DFT results

* orthorhombic Pca2_1 Hf0.5Zr0.5O2 with Al and Ti on 12.5% and 6.25% of the cation sites and compensating V_O on 3.12% of the O sites, 0 GPa, one Hf13Zr13Al4Ti2O62 quasirandom supercell, lowest of the unconstrained ferroelectric switching paths found, 32 formula units: HSE06 on r2SCAN+rVV10 geometries (remark: a more distorted form of the stress-free polar phase is lower) calculated band gap Eg (at the transition state) 4.38 eV
* first-order saddle point on the gas-phase protolysis pathway from Al(C2H5)3 + HI to Al(C2H5)2I + C2H6, along the singlet reaction coordinate: ωB97X-D3(BJ) length of the breaking Al–C bond 2.02 Å, Mayer bond order for the Al-C bond being cleaved 0.87, length of the breaking H–I bond 1.71 Å, Mayer bond order for the H-I bond being cleaved 0.72, length of the forming Al–I bond 2.90 Å, BO_Mayer(Al–I) of the forming bond 0.36
* hexagonal gallium nitride, lithium interstitial defect (Li_i), charge +1, atom: Li with 3 N at 1.95 Å and 6 Ga at 2.32 to 2.40 Å, part of the defect: PBEsol ΔSCF on r2SCAN geometries (remark: such values missed their lab check, which had only other elements) Li 1s core-level shift with respect to Li_Ga in the -2 charge state 3.73 eV
* gas-phase electron-impact dissociative ionization e + MoO2Br → MoOBr⁺ + O + 2e: CCSD(T)//ωB97X-D3(BJ) (remark: not checked against measurements; some of this molecule's thresholds have a large triples correction) thermochemical reaction threshold ΔE(0 K) 14.56 eV
* amorphous HfO2 surface with an OH density of 6.7 nm⁻², reaction [I]* + Hf(NMe2)4 → NMe2* + [I]Hf(NMe2)3 (Hf(NMe2)4 = tetrakis(dimethylamido)hafnium) at a full inhibitor layer of iodoethane (bound by EtI → C2H5* + I*; 1.7 per nm²), less one molecule per cell,, 1.19 nm² supercell, gas pressure 10 Pa: transition-state theory on optB88-vdW//r2SCAN+rVV10 (remark: not checked against measurements; from a constrained structure, not a true saddle; in the adsorbed product the ligand only bridges to the surface; one patch of a glass that a learned potential made; other bonds change too; the constraint may raise the top; the separated products may be too high; with estimated vibrations) lg(r_net / s⁻¹) per site, competing pathways excluded, T = 150 °C -2.4, lg(r_net / s⁻¹) per site, competing pathways excluded, T = 250 °C -2.9, lg(r_net / s⁻¹) per site, competing pathways excluded, T = 350 °C -3.4
* the second transition state in the aqueous cleavage of the Si-F bond of Si(SiH3)3-F (a cluster model of silicon after a halogen's etch) by OH⁻, 4 further explicit waters, etchant at 1 mol/L, associative path; at this point: Si-F breaks: B3LYP-D4/C-PCM interatomic distance r(Si-F) for the bond to the departing group 2.280 Å, imaginary-mode frequency νi (magnitude) 70 cm-1
* bismuth tantalum sulfide (Bi2Ta3S6) (No. 193), r2SCAN-relaxed structure: HSE06 hybrid DFT ρ₀λ product along a (constant mean free path approximation) 30.4 ×10⁻¹⁶ Ω m², ρλ along the c axis at constant λ 52.6 ×10⁻¹⁶ Ω m², ρλ product (constant mean free path, from the direction-averaged conductivity) 35.4 ×10⁻¹⁶ Ω m²
* Pb at the Σ9 (221)[1-10] symmetric tilt grain boundary in fcc Al, one solute atom per 0.96 nm²: r2SCAN meta-GGA (remark: not checked against measurements) E_seg^FS (substitutional site in bulk Al → as-cleaved surface site, negative = bound) -1.93 eV